Computed values

TaWOs₄Al₂ [P4/mmm]; r²SCAN; crystallographic density D_x 16.82 g/cm³; energy above the convex hull of competing phases 46 meV per atom; cohesive energy E_c 7.37 eV atom⁻¹; total density of states (TDOS) at E_F 0.38 per eV per atom